First-principles data

At the MACE-MPA-0 (machine-learned potential) level, MoAl4 [I4/m] (remark: doubtful: the cell is unstable against strain in DFT) shows an elastic constant C44 of 112.0 GPa, a Poisson's ratio (Hill average) of 0.263, a longitudinal speed of sound in a polycrystal of 7.598 km/s, a transverse speed of sound in a polycrystal of 4.310 km/s and an elastic Debye temperature of 581.2 K.